* CdHg₂Te₃ [I-4m2], (100) face, 9.2 Å film: HISS calculated bandgap energy 1.7 eV
* β-osmium tetraphosphide: HSE06 calculated bandgap energy 2.0 eV; vs experiment: band gap 0.6 eV (h, triclinic, powder, 450 to 500 K, thermal gap, twice the resistivity activation energy, resistivity vs temperature)
* Si₃C [Cmcm]: MS-PBEl calculated bandgap energy 0.0 eV
* Pb₃SnS₄ [P2₁/m], (010) face, 10.3 Å film: HSEsol calculated bandgap energy 1.4 eV